Computed values

When the Ag_Ti defect in tetragonal TiSrO3 (charge -1, spin 1, about C1 symmetry, nucleus: Ti with 6 O at 1.84 to 2.06 Å, 3.9 Å from the atom with the most spin, mean of 3 alike) is calculated with PBEsol on HSE06 geometries (remark: some of the distortion may be the host's own), the ∫(ρ↑ − ρ↓) dV over the atom's Voronoi cell is 0.024 electrons.

We ran ωB97M-V/SMD//B3LYP-D4 with no outer waters on [Pt(NH2OH)2(H2O)2]2+ (solvent: water) (square planar, singlet, ligand bound by 2 amine N, protonated at O on N ×2; ligand, in any protonation state: hydroxylamine) and found that its IAO-derived charge on the platinum atom is 0.85 e, its IAO fragment charge averaged over the NH2OH ligands is 0.36 e, its average IAO charge per water ligand is 0.21 e and its max q_IAO(H) is 0.455 e.

When a Si atom (in C3H10NSi; bonded to N and 3 C) of reacted SiMe3(NHSiMe3) (split into C3H10NSi (on Hf) and C3H9Si (on O)) on bare monoclinic HfO2(001) (coverage 0.95 per nm²) is calculated with PBEsol ΔSCF on r2SCAN+rVV10 geometries (remark: not checked against measurements; the surface is metastable, as it has a lower form; other products may be lower), the Si 2p3/2 BE shift relative to Si bonded to N and 3 C in gaseous SiMe3(NHSiMe3) is -0.17 eV.

When outward hopping of P at the Si termination of IrSi(011) (axis setting b < a < c, 1.3 P atoms nm⁻², from the most stable site in the 2.15–4.3 Å depth window to that in the 0–2.15 Å window) is calculated with RPBE on rescaled rev-vdW-DF2 geometries (remark: not checked against measurements; a whole plane shifted sideways, so it may depend on the slab's size; the saddle leads to a state with a displaced host atom), the overall electronic energy barrier (w/o ZPVE) is 0.89 eV.

When the Ge_Si–C_O center in low quartz (SiO2) (lowest-energy configuration for each charge state) is calculated with r2SCAN (remark: the supercell may bias an open shell's anisotropy; not checked against measurements), the lowest eigenvalue of the elastic dipole tensor in charge state -1, with the Fermi level at the VBM (positive for lattice expansion) is 0.4 eV, the second-largest principal value of the elastic dipole tensor Pij at q = -1 with the Fermi level at the valence band edge (positive sign for expansion) is 1.5 eV and the most positive principal value of the elastic dipole tensor for charge state -1, Fermi level pinned at the VBM (positive for an expansive defect) is 7.3 eV.

When Ga on Zr's site next to interstitial F in monoclinic ZrO2 in P21/c (charge -1, spin 1/2, about C1 symmetry, nucleus: Ga with 4 O at 1.90 to 1.97 Å, part of the defect, 3.56 Å from the atom with the most spin) is calculated with PBEsol on HSE06 geometries (remark: this charge is never the stable one), the nuclear quadrupole coupling constant (NQCC) of gallium-69 is 22.9 MHz and the ∫(ρ↑ − ρ↓) dV over the atom's Voronoi cell is 0.000 electrons.

We ran harmonic transition-state theory on r2SCAN+rVV10//rev-vdW-DF2 on the dissociation of adsorbed H2O2 into 2 adsorbed OH on Rh(111) with 3.0 preadsorbed PF3 per nm² (supercell area of 1.01 nm²) (remark: the same calculation in rev-vdW-DF2 missed its lab check on clean surfaces' barriers; any barrier to entering the layer is left out; the slab's lower magnetic state isn't used) and found that its log10 of the probability of reaction per impinging gas molecule at 300 °C, provided the layer does not block it is 0.0.

We ran r2SCAN molecular dynamics on the recoil ejection of Cl from the surface of (110) surface of aluminum, initially bare, with 6.7 chlorine atoms added per square nanometer (outward normal impulse on an outermost chlorine atom bound to 1 surface aluminum atom, 0.90 nm² simulation cell at 0 K) (remark: this method missed its lab check on differences between elements' cohesive energies; the fragment may still share charge with the slab where its flight was stopped; from the kinematics of one elastic head-on hit from behind, so not a sputtering threshold) and found that its E_min for He ions to deliver the threshold recoil is 13.1 eV, its E_min for Ne ions to deliver the threshold recoil is 5.18 eV, its E_min for Ar ions to deliver the threshold recoil is 4.80 eV, its E_min for Kr ions to deliver the threshold recoil is 5.73 eV, its E_min for Xe ions to deliver the threshold recoil is 7.15 eV and its electron energy at which the maximum energy transfer T_max equals the threshold recoil energy is 72.2 keV.

We ran PBEsol on HSE06 geometries on a Si vacancy (charge -2; 0.7 Å into the Si0.5Ge0.5 from the interface; nearest its centre are Si at 1.7 Å, Ge at 2.0 Å and Si at 2.0 Å) in a stack of heteroepitaxial Si0.5Ge0.5 on Si(001) constrained to the substrate's in-plane lattice constant (remark: atoms' shifts narrowly missed their lab check; one small model of the interface) and found that its defect-induced Si 2p BE shift in the initial-state approximation (one atom, 1.7 Å from the defect center) is 0.23 eV, its defect-induced Ge 2p BE shift in the initial-state approximation (one atom, 2.0 Å from the defect center) is -0.79 eV, its defect-induced Si 2p BE shift in the initial-state approximation (one atom, 2.0 Å from the defect center) is -0.14 eV, its defect-induced Ge 2p BE shift in the initial-state approximation (one atom, 2.1 Å from the defect center) is -1.04 eV, its initial-state ΔBE(Ge 2p) due to the defect (single atom, lower ΔBE of 2 site types 3.5 Å from defect center) is -0.41 eV and its defect-induced Ge 2p XPS binding energy shift in the initial-state approximation for the one atom of the higher-valued of 2 types located 3.5 Å from the center of the defect is -0.29 eV.

We ran r2SCAN+rVV10 on the band of the symmetric Mo-O stretch of O bonded to Mo and Zn (one mode per cell) at the reacting site after the step O-H* + MoO2Cl2 → O-MoO2Cl* + HCl on hydroxylated wurtzite ZnO(0001) (5.6 bridging OH/nm²) (1.1 nm² surface cell) (remark: the slab has an unscreened polarization field; the product may have lower forms) and found that its average length of the bonds undergoing the stretching vibration is 1.784 Å and its Cartesian interatomic force constant along the bond is 31.2 eV/Å².

When a free-standing (211) film of 5 cation layers cut from antipolar orthorhombic (Pbca) Hf0.5Zr0.5O2 (indexed on a 10.0 × 5.2 × 5.1 Å cell, Hf and Zr in alternate planes, with 4 × (O replaced by 2 F) on each face per 90 Å² cell) is calculated with r2SCAN+rVV10 (remark: not checked against measurements), the mean d(M–O_3c) on the lower-E_vac face is 2.13 Å, the ⟨q_Bader⟩ of O bound to 3 cations at the lower-E_vac surface is -1.30 e, the mean d(M–O_4c) on the lower-E_vac face is 2.18 Å and the ⟨q_Bader⟩ of O bound to 4 cations at the lower-E_vac surface is -1.34 e.

When an O atom (bonded to 1 H at 1.02 Å, 1 Ga at 1.84 Å and 1 Hf at 2.15 Å; bonded to the added H; at the interface) at an O vacancy with added 2 H (charge +4; 1.8 Å into the amorphous HfO2 from the interface) in a stack of amorphous HfO2 on amorphous InGaZn4O7 is calculated with HSE06 (remark: one small model of the interface; includes a wider rearrangement of the stack; the passivant doesn't stay bonded at the defect), the q_O (IAO, ground state) is -0.80 e.

We ran RPBE//rev-vdW-DF2 on Pt(CO)* → Pt* + CO* (PtSi(011), b < a < c, Si-terminated, precovered with 15.8 Si nm⁻²) (supercell area of 1.58 nm²) (remark: this method puts whole depositions too far uphill; the surface itself rearranges; the search may have missed a lower arrangement of the layer) and found that its ΔrE for separately adsorbed species is 0.98 eV.

We ran harmonic transition-state theory on optB88-vdW//rev-vdW-DF2 on Cu(acac)2* → Cu(acac)* + acac* on C2H5-modified Al-terminated θ-CuAl2(001) (C2H5 coverage 2.7 nm⁻²) (1.83 nm² cell, acac: acetylacetonate) (remark: the same calculation in rev-vdW-DF2 missed its lab check on clean surfaces' barriers; the surface itself rearranges; it may split as it lands; the saddle has no imaginary mode on a rigid slab; an earlier saddle may be higher; may be too fast, as any rise to the separated fragments isn't counted) and found that its decadic logarithm of the forward rate coefficient in s⁻¹ at 200 °C is 6.9, its decadic logarithm of the forward rate coefficient in s⁻¹ at 300 °C is 7.9 and its decadic logarithm of the forward rate coefficient in s⁻¹ at 400 °C is 8.6.

When a Zn atom (bonded to 5 O; 3.18 Å from the defect) at interstitial H (charge -1; as H on metal; nearest metals In at 1.8 Å, In at 1.9 Å, Zn at 2.8 Å, Ga at 2.9 Å and Zn at 3.2 Å) in amorphous In-Ga-Zn oxide (In:Ga:Zn = 5:1:3) is calculated with r2SCAN (remark: such values missed their lab check; a learned potential made the glass; usually not the lowest form at this charge), the ⁶⁷Zn quadrupole coupling constant (C_Q) is -16.0 MHz and the EFG tensor asymmetry is 0.75.

We ran r2SCAN on bulk AlSb (F-43m) in which 1.56% of the aluminum sites are occupied by beryllium (impurity density 2.7×10²⁰ cm⁻³) (periodically repeated neutral impurity, at the pure host's r2SCAN+rVV10 lattice constants, SOC not included) (remark: not checked against measurements) and found that its height of the L valley above the bottom of the conduction band in the pure host is 0.229 eV, its doping-induced shift of the L valley relative to the conduction band edge is -0.005 eV, its Γ-valley offset from the conduction band edge in the undoped material is 0.626 eV and its doping shift ΔEΓ − ΔEc of the CB valley at Γ relative to the band edge is -0.005 eV.

When Mg in bcc Mo (at the Σ7 (321)[-111] STGB) (1.08 solute atoms/nm²) is calculated with r2SCAN (remark: this method missed its lab check), the energy change on moving the solute from its most stable bulk Mo site to the most stable segregation site (negative if bound) is -0.50 eV.

We ran r2SCAN+rVV10 on Ta 2-atom cluster supported on TiN(111) with a complete NH layer occupying the next layer of N sites (putative global minimum, including any reaction with the surface) (remark: it reacts with the surface, and a lower structure may well be missing; an idealized termination) and found that its net atomic charge summed over the cluster, Bader method is 4.41 e, its total Hirshfeld spin moment of the cluster is 0.0 μ_B and its E_adh, frozen free-cluster reference (positive = bound) is 14.82 eV.

We ran r2SCAN on the Hf_La–Hf_La center in hexagonal La2O3 in P-3m1, trigonal (lowest-energy configuration for each charge state) (remark: depends on the cell's size; not checked against measurements) and found that its relaxation volume in charge state +2 with the Fermi level at the valence band maximum is -5.5 Å^3, its relaxation volume in charge state +2 with the Fermi level at the conduction band minimum is -4.9 Å^3, its strain derivative of the defect formation energy, dE_f/dε, for biaxial tension in the (001) plane, q = +2, EF at the VBM is 334 meV/%, its dE_f/dε for uniaxial stress ∥ [100] (ε > 0 in tension, q = +2, EF = E_VBM, min. over orientations) is 53 meV/% and its maximum strain derivative of the defect formation energy over orientations, uniaxial tension along [100], charge state +2, Fermi level at the VBM is 70 meV/%.

When monoclinic Hf0.75Zr0.25O2, space group P21/c, doped with gallium (12.5% of cation sites) and containing 3.12% compensating oxygen vacancies (relaxed lattice parameters and positions (zero stress), one Hf21Zr7Ga4O62 SQS, no configurational averaging) is calculated with r2SCAN+rVV10, the lattice angle β is 98.9 ° and the crystal volume per cation-sublattice site is 34.24 Å^3.

We ran LAK on r2SCAN geometries on a Ga atom (bonded to 4 O at 1.83 to 1.88 Å) (the 3rd highest in coupling of 5 such) in amorphous indium gallium zinc oxide with an atomic ratio of In:Ga:Zn = 2:3:1 (quenched sample no. 3, free of defects) (remark: such values missed their lab check; a learned potential made the glass) and found that its quadrupole interaction constant C_Q of the ⁷¹Ga nucleus is 14.1 MHz.

We ran PW6B95-D3(BJ)//ωB97X-D3(BJ) on an intermediate local minimum on the potential energy surface of the gas-phase protolysis W(NH2)3Cl2 + NH3 → W(NH2)4Cl + HCl (doublet, whose only reacting bonds are the old H-N and the new W-N, off the path) (remark: not checked against measurements; strong spin-orbit coupling is left out) and found that its ΔH_298 with respect to the isolated reactants is 8.6 kJ/mol.

When the reaction Si-Si + H2 → Si-H + H-Si of one molecule with one Si-Si bond in Si-rich a-SiN:H with 13 at.% H (Si52N56H16 model) (lowest value found among bonds of this type) is calculated with r2SCAN+rVV10 (remark: this method missed its lab check on reaction energies; the glass is a bond-switching model), the overall reaction energy from the free gas molecule and guest-free glass to the product (negative if downhill) is -0.57 eV.

When H at the coincidence interface of Ir(111) with N-terminated WC-type TaN(0001) (one solute atom per 1.02 nm², matched at 16:13 surface cells, rotated by 13.9°, TaN strained by 2.7% and 2.7%) is calculated with PBEsol (remark: the same calculation in r2SCAN missed its lab check; an idealized interface, with no sites tried inside the TaN; the fracture surfaces are metastable), the Rice-Wang change in cleavage work per impurity atom (negative when embrittling), impurity left on the Ir side of the cleaved interface is -0.29 eV.

When a Zn atom (bonded to 4 O; to 5 O without the defect; 3.23 Å from the defect) at interstitial H (charge -1; as a hydroxyl; nearest metals Zn at 2.4 Å, Zn at 2.7 Å, Zn at 2.7 Å, In at 2.8 Å and In at 2.9 Å) in In-Zn-O in the amorphous phase (In:Zn at. ratio 2:1) is calculated with LAK on r2SCAN geometries (remark: such values missed their lab check; a learned potential made the glass; it may ionize in a larger cell; metals trap two of the electrons, and in HSE06 such forms are almost never as stable as charge +1; includes a lasting rearrangement of the glass), the ⁶⁷Zn quadrupole coupling constant (C_Q) is -16.7 MHz.

When the reaction Si2H6* + Cl* → SiH3SiH2* + HCl* on Si-terminated MnP-type RhSi(011) (axes b < a < c) precovered with 8.8 Cl per nm² (1.58 nm² cell) is calculated with rev-vdW-DF2 (remark: this method missed its lab check on clean surfaces' barriers; an adsorbed state may be short-lived; a lower minimum lies just before the saddle; DFT didn't follow the whole path), the transition-state energy relative to the separately adsorbed reactants is 0.66 eV.

We ran LDA on a parallel bilayer of CdI2-type ZnCl2 on PtS2 sliding from AbC AbC to AbC BcA stacking (sites lettered from the bottom, anions in capitals, strained to a common lattice) (remark: not checked against measurements) and found that its a is 3.499 Å, its shift in the vacuum electrostatic potential step, Δ(V_above − V_below) is -93.7 mV, its switchable vertical polarization in 2D (half the absolute difference in areal dipole density between the two states) is 0.415 pC/m, its Eb for sliding from AbC BcA stacking is 13.32 meV per unit cell, its sliding barrier per area (out of AbC BcA stacking) is 1.256 meV/Å² and its sliding barrier starting from the AbC AbC stacking configuration is 12.36 meV per unit cell.

We ran r2SCAN on r2SCAN+rVV10 geometries on one Xe atom in hydrogenated a-Si containing 10 atomic percent hydrogen (represented by H12Si108) (at one cell's bottleneck, in a ring of 15 Si atoms, centred 1.26 Å from the nearest atom of the undisturbed glass, closest contact Xe to H 2.64 Å) (remark: not checked against measurements; a learned potential made the glass) and found that its overall permeation barrier along the optimal minimum-energy path (MEP) through the glass, referenced to the isolated gas species is 5.03 eV and its migration energy Em (deepest site to the peak of the lowest-barrier path across the glass) is 3.16 eV.

We ran PBEsol on r2SCAN+rVV10 geometries on an orthorhombic (Pca2_1) ZrO2(001) ferroelectric capacitor with W(110) electrodes at zero bias (8 cation planes thick, bcc W strained to fit the film, abrupt single-domain model, polarization counted from cubic fluorite, with 1/2 O removed and 1/2 F added for each outermost cation at its top interface, at the bottom electrode) (remark: the same calculation in r2SCAN+rVV10 missed its lab check; includes any change in the interface's bonding) and found that its electron barrier change ΔΦn upon polarization switching (away from the electrode minus toward it) is -0.32 eV.

We ran r2SCAN+rVV10//rev-vdW-DF2 on the reaction AlH(iPr-amd)* → AlH* + iPr-amd* on Co(0001) (iPr-amd: N,N'-diisopropylacetamidinate) (remark: the same calculation in rev-vdW-DF2 missed its lab check; its magnetic state may differ from rev-vdW-DF2's) and found that its transition-state energy relative to the adsorbed reactant is 0.55 eV.

When an In atom (with a share of the trapped electrons; neighbours O at 2.13, 2.17, 2.19 and 2.45 Å; nearest metal Zn at 2.73 Å; 1.84 Å from the defect) at an O vacancy (charge 0; the missing O was bonded to 2 In and 2 Zn; nearest metals Zn at 1.7 Å, In at 1.8 Å, In at 2.1 Å, Zn at 2.3 Å and Zn at 3.0 Å) in In-Zn-O in the amorphous phase (In:Zn at. ratio 1:1) is calculated with LAK ΔSCF on r2SCAN geometries (remark: not checked against measurements; a learned potential made the glass), the XPS chemical shift ΔEb of the In 3d level relative to its mean in the defect-free film is -0.45 eV.

When PF3 adsorbed on the (010) surface of NiSi with mixed Ni/Si termination (lattice parameters b < a < c) is calculated with RPBE//rev-vdW-DF2 (remark: the same calculation in rev-vdW-DF2 missed its lab check on binding energies), the harmonic Gibbs free energy of adsorption at 10 Pa and 200 °C is 0.76 eV, the harmonic Gibbs free energy of adsorption at 10 Pa and 300 °C is 1.01 eV and the harmonic Gibbs free energy of adsorption at 10 Pa and 400 °C is 1.25 eV.